DFT-r2SCAN gives Rh2SbO6 (P42/mnm) an elastic constant C11 of 285 GPa, an elastic constant C12 of 228 GPa, an elastic constant C13 of 170 GPa, an elastic constant C33 of 519 GPa, an elastic constant C44 of 107 GPa and an elastic constant C66 of 225 GPa. DFT-r2SCAN gives SrCuSbOSe2 (P2_1/m) an elastic constant C46 of 2.8 GPa. r2SCAN+rVV10 predicts that C7H14AgF3O3S4Si (P2_1) has an elastic constant C46 of 0.5 GPa. r2SCAN+U predicts that BaMoOF4 (Pbcm) has an elastic constant C44 of 30.9 GPa, an elastic constant C55 of 24.3 GPa and an elastic constant C66 of 22.7 GPa. r2SCAN+U predicts that MnRhSnO6 (P4_2nm) has an elastic constant C11 of 281 GPa, an elastic constant C12 of 211 GPa, an elastic constant C13 of 164 GPa, an elastic constant C33 of 455 GPa, an elastic constant C44 of 97.1 GPa and an elastic constant C66 of 218 GPa. DFT-r2SCAN predicts that Lu2BiO2 (I4/mmm) has an elastic constant C11 of 155 GPa, an elastic constant C12 of 82.2 GPa, an elastic constant C13 of 35.1 GPa, an elastic constant C33 of 129 GPa, an elastic constant C44 of 21.9 GPa and an elastic constant C66 of 67.0 GPa. r2SCAN+U gives α-BaV2(P2O7)2 an elastic constant C11 of 185 GPa, an elastic constant C12 of 26.7 GPa, an elastic constant C13 of 33.3 GPa, an elastic constant C22 of 130 GPa, an elastic constant C23 of 12.9 GPa and an elastic constant C33 of 115 GPa. DFT-r2SCAN gives antiperovskite Mn3ZnN (Pm-3m) an elastic constant C11 of 238 GPa, an elastic constant C12 of 78.9 GPa and an elastic constant C44 of 78.6 GPa. DFT-r2SCAN gives IrCu5Al6 (Immm) an elastic constant C44 of 119 GPa, an elastic constant C55 of 23.0 GPa and an elastic constant C66 of 116 GPa. DFT-r2SCAN gives KNaThF6 (P-3) an elastic constant C11 of 79.1 GPa, an elastic constant C12 of 38.8 GPa, an elastic constant C13 of 28.2 GPa, an elastic constant C33 of 66.2 GPa, an elastic constant C44 of 18.6 GPa and an elastic constant C14 of 2.2 GPa. r2SCAN+rVV10 gives BaCuSbSe3 (P2_1/m) an elastic constant C11 of 63.5 GPa, an elastic constant C12 of 37.5 GPa, an elastic constant C13 of 30.4 GPa, an elastic constant C22 of 96.6 GPa, an elastic constant C23 of 21.6 GPa and an elastic constant C33 of 83.5 GPa. DFT-r2SCAN predicts that Ca2HoTaO6 (P2_1/c) has an elastic constant C11 of 255 GPa, an elastic constant C12 of 120 GPa, an elastic constant C13 of 85.6 GPa, an elastic constant C22 of 297 GPa, an elastic constant C23 of 84.8 GPa and an elastic constant C33 of 282 GPa.